Computed values

Crystal; System; Functional; Remark; Isotropic ¹⁷⁷Hf hyperfine coupling a [MHz]; Axial ¹⁷⁷Hf hyperfine coupling b (A∥ = a + 2b) [MHz]
baddeleyite-type HfO₂; Ta_Hf–In_Hf, charge +1, spin 1/2, about C1 symmetry, nucleus: Hf with 7 O at 2.04 to 2.23 Å, 2.23 Å from the atom with the most spin; HSE06; the isotropic part lacks core polarization; -14.7; -0.71